{"formula": "non-crystalline Ga-Zn oxide of metal composition Ga:Zn = 1:2", "case": "O atom (bonded to 1 Ga and 2 Zn; 3.72 Å from the defect) at interstitial H (charge -1; as a hydroxyl; nearest metals Zn at 2.4 Å, Zn at 2.4 Å, Zn at 2.7 Å, Zn at 2.9 Å and Ga at 3.3 Å)", "xc": "r2SCAN meta-GGA", "remark": "not checked against measurements; a learned potential made the glass; metals trap two of the electrons, and in HSE06 such forms are almost never as stable as charge +1; includes a lasting rearrangement of the glass; without the cell's charged background, about 0.2 eV higher per unit of positive charge; with the core hole its sign may differ", "O 1s XPS binding energy shift (initial-state approximation) referenced to the mean of all O sites in the defect-free film [eV]": -0.40, "change in the atom's initial-state O 1s binding energy on introducing the defect [eV]": -0.20}
{"formula": "amorphous In-Ga oxide (In:Ga = 1:5)", "case": "O atom (bonded to 3 Ga; 2.81 Å from the defect) at an O vacancy (charge +2; the missing O was bonded to 3 Ga; nearest metals Ga at 1.9 Å, Ga at 1.9 Å, Ga at 2.0 Å, Ga at 3.5 Å and Ga at 3.6 Å)", "xc": "r2SCAN meta-GGA", "remark": "not checked against measurements; a learned potential made the glass; without the cell's charged background, about 0.2 eV higher per unit of positive charge; with the core hole its sign may differ", "O 1s XPS binding energy shift (initial-state approximation) referenced to the mean of all O sites in the defect-free film [eV]": 0.12, "change in the atom's initial-state O 1s binding energy on introducing the defect [eV]": 0.24}
{"formula": "non-crystalline InGaZnO4", "case": "O atom (bonded to 3 In and 1 Ga; 3.61 Å from the defect) at an O vacancy with one H 2.3 Å away (charge -1; as H on metal; the missing O was bonded to 3 In and 1 Ga; the metals nearest to the vacant site are In at 1.9 Å, In at 1.9 Å, Ga at 2.1 Å, In at 2.6 Å and Ga at 3.6 Å)", "xc": "r2SCAN meta-GGA", "remark": "not checked against measurements; a learned potential made the glass; it may ionize in a larger cell; metals trap two of the electrons, and in HSE06 such forms are almost never as stable as charge +1; without the cell's charged background, about 0.2 eV higher per unit of positive charge; with the core hole its sign may differ", "O 1s XPS binding energy shift (initial-state approximation) referenced to the mean of all O sites in the defect-free film [eV]": 0.23, "change in the atom's initial-state O 1s binding energy on introducing the defect [eV]": -0.14}
{"formula": "amorphous In-Ga-Zn oxide (In:Ga:Zn = 1:2:1)", "case": "O atom (bonded to 1 In, 1 Ga and 1 Zn; 3.54 Å from the defect) at an O vacancy (charge +2; the missing O was bonded to 2 Ga and 1 Zn; nearest metals Zn at 2.1 Å, Ga at 2.3 Å, Ga at 2.9 Å, Ga at 3.0 Å and Zn at 3.7 Å)", "xc": "r2SCAN meta-GGA", "remark": "not checked against measurements; a learned potential made the glass; without the cell's charged background, about 0.2 eV higher per unit of positive charge; with the core hole its sign may differ", "O 1s XPS binding energy shift (initial-state approximation) referenced to the mean of all O sites in the defect-free film [eV]": 0.33, "change in the atom's initial-state O 1s binding energy on introducing the defect [eV]": 0.07}
{"formula": "non-crystalline Ga-Zn oxide of metal composition Ga:Zn = 2:1", "case": "O atom (bonded to 2 Ga and 1 Zn; 2.91 Å from the defect) (the lower in shift of 2 such) at an O vacancy with two H 3.4 and 5.8 Å away (charge +2; as one H on metal and a hydroxyl; the missing O was bonded to 2 Ga and 1 Zn; the metals nearest to the vacant site are Ga at 1.7 Å, Ga at 2.0 Å, Zn at 2.2 Å, Ga at 3.3 Å and Zn at 3.4 Å)", "xc": "r2SCAN meta-GGA", "remark": "not checked against measurements; a learned potential made the glass; includes a lasting rearrangement of the glass; without the cell's charged background, about 0.2 eV higher per unit of positive charge; with the core hole its sign may differ", "O 1s XPS binding energy shift (initial-state approximation) referenced to the mean of all O sites in the defect-free film [eV]": -0.09, "change in the atom's initial-state O 1s binding energy on introducing the defect [eV]": 0.06}
{"formula": "a-In–Ga–Zn–O with cation ratio In:Ga:Zn = 1:1:4", "case": "O atom (bonded to 1 Ga and 3 Zn; 3.09 Å from the defect) at an O vacancy (charge 0; the missing O was bonded to 4 Zn; nearest metals Zn at 1.6 Å, Zn at 1.9 Å, Zn at 1.9 Å, Zn at 3.0 Å and In at 3.6 Å)", "xc": "r2SCAN meta-GGA", "remark": "not checked against measurements; a learned potential made the glass; with the core hole its sign may differ", "O 1s XPS binding energy shift (initial-state approximation) referenced to the mean of all O sites in the defect-free film [eV]": -0.05, "change in the atom's initial-state O 1s binding energy on introducing the defect [eV]": 0.02}
{"formula": "a-In–Ga–Zn–O with cation ratio In:Ga:Zn = 2:1:3", "case": "O atom (of a hydroxyl; neighbours Zn at 2.07 Å (which has 4 O), In at 2.18 Å (6 O), In at 2.38 Å (5 O); H at 0.972 Å; 0.97 Å from the defect) at interstitial H (charge -1; as a hydroxyl; nearest metals Zn at 2.5 Å, In at 2.5 Å, Zn at 2.5 Å, Zn at 2.6 Å and In at 2.7 Å)", "xc": "r2SCAN meta-GGA", "remark": "not checked against measurements; a learned potential made the glass; it may ionize in a larger cell; metals trap two of the electrons, and in HSE06 such forms are almost never as stable as charge +1; without the cell's charged background, about 0.2 eV higher per unit of positive charge; with the core hole its sign may differ", "O 1s XPS binding energy shift (initial-state approximation) referenced to the mean of all O sites in the defect-free film [eV]": 0.97, "change in the atom's initial-state O 1s binding energy on introducing the defect [eV]": 1.49}
{"formula": "amorphous In-Ga-Zn oxide (In:Ga:Zn = 3:2:1)", "case": "O atom (neighbours Ga at 1.87 Å (which has 5 O), In at 2.11 Å (6 O), In at 2.12 Å (6 O)), defect-free, quenched sample 7", "xc": "r2SCAN meta-GGA", "remark": "not checked against measurements; a learned potential made the glass", "O 1s XPS binding energy shift (initial-state approximation) referenced to the mean of all O sites in the defect-free film [eV]": -0.39}
{"formula": "non-crystalline In-Ga oxide of metal composition In:Ga = 1:1", "case": "O atom (bonded to 2 In and 2 Ga; 3.89 Å from the defect) at interstitial H (charge -1; as a hydroxyl; nearest metals Ga at 2.3 Å, Ga at 2.6 Å, In at 2.6 Å, Ga at 2.6 Å and In at 2.7 Å)", "xc": "r2SCAN meta-GGA", "remark": "not checked against measurements; a learned potential made the glass; metals trap two of the electrons, and in HSE06 such forms are almost never as stable as charge +1; includes a lasting rearrangement of the glass; without the cell's charged background, about 0.2 eV higher per unit of positive charge; with the core hole its sign may differ", "O 1s XPS binding energy shift (initial-state approximation) referenced to the mean of all O sites in the defect-free film [eV]": 0.34, "change in the atom's initial-state O 1s binding energy on introducing the defect [eV]": 0.43}
{"formula": "a-In–Ga–Zn–O with cation ratio In:Ga:Zn = 2:1:1", "case": "O atom (bonded to 4 In; to 3 In and 1 Ga without the defect; 2.25 Å from the defect) at an O vacancy (charge +2; the missing O was bonded to 2 In and 1 Ga; nearest metals In at 2.0 Å, In at 2.3 Å, Ga at 2.5 Å, In at 3.1 Å and In at 3.4 Å)", "xc": "r2SCAN meta-GGA", "remark": "not checked against measurements; a learned potential made the glass; includes a lasting rearrangement of the glass; without the cell's charged background, about 0.2 eV higher per unit of positive charge; with the core hole its sign may differ", "O 1s XPS binding energy shift (initial-state approximation) referenced to the mean of all O sites in the defect-free film [eV]": 0.34, "change in the atom's initial-state O 1s binding energy on introducing the defect [eV]": 0.28}
{"formula": "a-In–Ga–Zn–O with cation ratio In:Ga:Zn = 10:1:1", "case": "O atom (bonded to 3 In; 3.32 Å from the defect) at an O vacancy holding one H (charge +1; as H on metal; the missing O was bonded to 3 In and 1 Zn; nearest metals In at 2.2 Å, In at 2.3 Å, Zn at 2.7 Å, In at 2.7 Å and Zn at 3.6 Å)", "xc": "r2SCAN meta-GGA", "remark": "not checked against measurements; a learned potential made the glass; without the cell's charged background, about 0.2 eV higher per unit of positive charge; with the core hole its sign may differ", "O 1s XPS binding energy shift (initial-state approximation) referenced to the mean of all O sites in the defect-free film [eV]": -0.42, "change in the atom's initial-state O 1s binding energy on introducing the defect [eV]": 0.03}
{"formula": "amorphous Ga-Zn oxide (Ga:Zn = 1:1)", "case": "O atom (neighbours Ga at 1.83 Å (which has 4 O), Zn at 1.91 Å (4 O), Zn at 1.94 Å (3 O); 3.03 Å from the defect) at an O vacancy (charge 0; the missing O was bonded to 1 Ga and 2 Zn; nearest metals Ga at 1.5 Å, Zn at 1.6 Å, Zn at 1.8 Å, Zn at 2.9 Å and Zn at 3.8 Å)", "xc": "r2SCAN meta-GGA", "remark": "not checked against measurements; a learned potential made the glass; with the core hole its sign may differ", "O 1s XPS binding energy shift (initial-state approximation) referenced to the mean of all O sites in the defect-free film [eV]": -0.75, "change in the atom's initial-state O 1s binding energy on introducing the defect [eV]": 0.20}
{"formula": "amorphous In-Ga oxide (In:Ga = 1:2)", "case": "O atom (bonded to 3 Ga; to 1 In and 3 Ga without the defect; 2.50 Å from the defect) at an O vacancy holding one H (charge -1; as H on metal; the missing O was bonded to 3 Ga; nearest metals Ga at 1.9 Å, Ga at 2.1 Å, Ga at 2.4 Å, Ga at 2.7 Å and Ga at 3.4 Å)", "xc": "r2SCAN meta-GGA", "remark": "not checked against measurements; a learned potential made the glass; it may ionize in a larger cell; metals trap two of the electrons, and in HSE06 such forms are almost never as stable as charge +1; without the cell's charged background, about 0.2 eV higher per unit of positive charge; with the core hole its sign may differ", "O 1s XPS binding energy shift (initial-state approximation) referenced to the mean of all O sites in the defect-free film [eV]": -0.08, "change in the atom's initial-state O 1s binding energy on introducing the defect [eV]": 0.27}
{"formula": "non-crystalline In-Zn oxide of metal composition In:Zn = 5:1", "case": "O atom (bonded to 3 In and 1 Zn; 2.83 Å from the defect) at an O vacancy with one H 2.8 Å away (charge -1; as H on metal; the missing O was bonded to 3 In; the metals nearest to the vacant site are In at 1.5 Å, In at 1.9 Å, In at 2.3 Å, In at 2.8 Å and In at 3.4 Å)", "xc": "r2SCAN meta-GGA", "remark": "not checked against measurements; a learned potential made the glass; metals trap two of the electrons, and in HSE06 such forms are almost never as stable as charge +1; without the cell's charged background, about 0.2 eV higher per unit of positive charge; with the core hole its sign may differ", "O 1s XPS binding energy shift (initial-state approximation) referenced to the mean of all O sites in the defect-free film [eV]": 0.28, "change in the atom's initial-state O 1s binding energy on introducing the defect [eV]": 0.13}
{"formula": "a-In–Ga–Zn–O with cation ratio In:Ga:Zn = 1:4:1", "case": "O atom (bonded to 1 In and 2 Ga; 2.69 Å from the defect) at an O vacancy holding one H (charge +1; as H on metal; the missing O was bonded to 3 Ga; nearest metals Ga at 1.8 Å, Ga at 2.0 Å, Ga at 2.5 Å, Ga at 3.4 Å and In at 3.6 Å)", "xc": "r2SCAN meta-GGA", "remark": "not checked against measurements; a learned potential made the glass; without the cell's charged background, about 0.2 eV higher per unit of positive charge; with the core hole its sign may differ", "O 1s XPS binding energy shift (initial-state approximation) referenced to the mean of all O sites in the defect-free film [eV]": 0.07, "change in the atom's initial-state O 1s binding energy on introducing the defect [eV]": 0.17}
{"formula": "non-crystalline In-Ga oxide of metal composition In:Ga = 2:1", "case": "O atom (bonded to 2 In and 1 Ga; to 3 In and 1 Ga without the defect; 3.06 Å from the defect) at an O vacancy with one H 2.6 Å away (charge -1; as H on metal; the missing O was bonded to 2 In and 1 Ga; the metals nearest to the vacant site are In at 1.4 Å, In at 1.9 Å, Ga at 2.2 Å, In at 3.4 Å and In at 3.4 Å)", "xc": "r2SCAN meta-GGA", "remark": "not checked against measurements; a learned potential made the glass; metals trap two of the electrons, and in HSE06 such forms are almost never as stable as charge +1; without the cell's charged background, about 0.2 eV higher per unit of positive charge; with the core hole its sign may differ", "O 1s XPS binding energy shift (initial-state approximation) referenced to the mean of all O sites in the defect-free film [eV]": -0.33, "change in the atom's initial-state O 1s binding energy on introducing the defect [eV]": -0.56}
{"formula": "a-In–Ga–Zn–O with cation ratio In:Ga:Zn = 1:3:6", "case": "O atom (bonded to 1 Ga and 3 Zn; 3.04 Å from the defect) at an O vacancy holding one H (charge +1; as H on metal; the missing O was bonded to 1 In, 1 Ga and 2 Zn; nearest metals Zn at 1.9 Å, Zn at 2.0 Å, Ga at 2.4 Å, In at 2.4 Å and Zn at 2.9 Å)", "xc": "r2SCAN meta-GGA", "remark": "not checked against measurements; a learned potential made the glass; without the cell's charged background, about 0.2 eV higher per unit of positive charge; with the core hole its sign may differ", "O 1s XPS binding energy shift (initial-state approximation) referenced to the mean of all O sites in the defect-free film [eV]": -0.15, "change in the atom's initial-state O 1s binding energy on introducing the defect [eV]": 0.07}
{"formula": "non-crystalline In2O3", "case": "O atom (bonded to 4 In; 2.91 Å from the defect) at interstitial H (charge -1; as a hydroxyl; nearest metals In at 2.6 Å, In at 2.7 Å, In at 2.7 Å, In at 2.9 Å and In at 2.9 Å)", "xc": "r2SCAN meta-GGA", "remark": "not checked against measurements; a learned potential made the glass; metals trap two of the electrons, and in HSE06 such forms are almost never as stable as charge +1; includes a lasting rearrangement of the glass; without the cell's charged background, about 0.2 eV higher per unit of positive charge; with the core hole its sign may differ", "O 1s XPS binding energy shift (initial-state approximation) referenced to the mean of all O sites in the defect-free film [eV]": -0.02, "change in the atom's initial-state O 1s binding energy on introducing the defect [eV]": -0.32}
{"formula": "a-In–Ga–Zn–O with cation ratio In:Ga:Zn = 3:1:1", "case": "O atom (bonded to 1 In and 2 Zn; 3.18 Å from the defect) at an O vacancy holding two H (charge 0; as two H on metals; the missing O was bonded to 2 In and 1 Ga; nearest metals In at 1.8 Å, Ga at 2.0 Å, In at 2.9 Å, Zn at 3.1 Å and In at 3.3 Å)", "xc": "r2SCAN meta-GGA", "remark": "not checked against measurements; a learned potential made the glass; includes a lasting rearrangement of the glass; with the core hole its sign may differ", "O 1s XPS binding energy shift (initial-state approximation) referenced to the mean of all O sites in the defect-free film [eV]": -0.49, "change in the atom's initial-state O 1s binding energy on introducing the defect [eV]": 0.12}
{"formula": "non-crystalline In-Zn oxide of metal composition In:Zn = 1:5", "case": "O atom (neighbours Zn at 1.94 Å (which has 4 O), Zn at 1.95 Å (4 O), In at 2.11 Å (5 O); 3.9 Å from the defect) at an O vacancy (charge 0; the missing O was bonded to 1 In and 3 Zn; nearest metals Zn at 1.6 Å, Zn at 2.1 Å, Zn at 2.3 Å, In at 2.6 Å and Zn at 3.3 Å)", "xc": "r2SCAN meta-GGA", "remark": "not checked against measurements; a learned potential made the glass; with the core hole its sign may differ", "O 1s XPS binding energy shift (initial-state approximation) referenced to the mean of all O sites in the defect-free film [eV]": -0.56, "change in the atom's initial-state O 1s binding energy on introducing the defect [eV]": -0.65}
{"formula": "non-crystalline In-Zn oxide of metal composition In:Zn = 1:2", "case": "O atom (bonded to 1 In and 3 Zn; 2.79 Å from the defect) at an O vacancy with one H 2.9 Å away (charge -1; as H on metal; the missing O was bonded to 4 Zn; the metals nearest to the vacant site are Zn at 1.5 Å, Zn at 1.6 Å, Zn at 1.8 Å, Zn at 2.3 Å and Zn at 3.2 Å)", "xc": "r2SCAN meta-GGA", "remark": "not checked against measurements; a learned potential made the glass; it may ionize in a larger cell; metals trap two of the electrons, and in HSE06 such forms are almost never as stable as charge +1; without the cell's charged background, about 0.2 eV higher per unit of positive charge; with the core hole its sign may differ", "O 1s XPS binding energy shift (initial-state approximation) referenced to the mean of all O sites in the defect-free film [eV]": 0.01, "change in the atom's initial-state O 1s binding energy on introducing the defect [eV]": -0.04}
{"formula": "non-crystalline In-Zn oxide of metal composition In:Zn = 2:1", "case": "O atom (bonded to 4 In; 3.24 Å from the defect) at interstitial H (charge -1; as a hydroxyl; nearest metals In at 2.5 Å, Zn at 2.5 Å, In at 2.6 Å, In at 2.7 Å and In at 3.0 Å)", "xc": "r2SCAN meta-GGA", "remark": "not checked against measurements; a learned potential made the glass; it may ionize in a larger cell; metals trap two of the electrons, and in HSE06 such forms are almost never as stable as charge +1; without the cell's charged background, about 0.2 eV higher per unit of positive charge; with the core hole its sign may differ", "O 1s XPS binding energy shift (initial-state approximation) referenced to the mean of all O sites in the defect-free film [eV]": 0.76, "change in the atom's initial-state O 1s binding energy on introducing the defect [eV]": 0.19}
{"formula": "non-crystalline Ga-Zn oxide of metal composition Ga:Zn = 1:5", "case": "O atom (bonded to 1 Ga and 3 Zn; 2.86 Å from the defect) at interstitial H (charge -1; as H on metal; nearest metals Zn at 1.8 Å, Zn at 1.8 Å, Zn at 2.6 Å, Zn at 2.8 Å and Zn at 2.8 Å)", "xc": "r2SCAN meta-GGA", "remark": "not checked against measurements; a learned potential made the glass; usually not the lowest form at this charge; without the cell's charged background, about 0.2 eV higher per unit of positive charge; with the core hole its sign may differ", "O 1s XPS binding energy shift (initial-state approximation) referenced to the mean of all O sites in the defect-free film [eV]": -0.09, "change in the atom's initial-state O 1s binding energy on introducing the defect [eV]": -0.26}
{"formula": "non-crystalline In-Zn oxide of metal composition In:Zn = 1:3", "case": "O atom (bonded to 1 In and 3 Zn; 2.79 Å from the defect) at interstitial H (charge +1; as a hydroxyl; nearest metals Zn at 2.4 Å, Zn at 2.4 Å, Zn at 2.6 Å, Zn at 2.6 Å and In at 2.6 Å)", "xc": "r2SCAN meta-GGA", "remark": "not checked against measurements; a learned potential made the glass; without the cell's charged background, about 0.2 eV higher per unit of positive charge; with the core hole its sign may differ", "O 1s XPS binding energy shift (initial-state approximation) referenced to the mean of all O sites in the defect-free film [eV]": 0.81, "change in the atom's initial-state O 1s binding energy on introducing the defect [eV]": 0.00}